Within r²SCAN+rVV10, the reaction TiCl4 → TiCl3* + Cl* (dissociative adsorption) on adsorbate-free Ag(111) (A = 1.15 nm² per surface cell) (remark: a structure isn't fully relaxed) is found to have a transition-state Bader charge of the reacting Ag atom of 0.13 e, a transition-state Bader charge of the reacting Ti atom of 1.80 e and a transition-state Bader charge of the reacting Cl atom of -0.59 e.